{"compound": "Ti8Al2BiSb", "space_group": "P-1", "method": "HSE", "theoretical band gap [eV]": 0.00}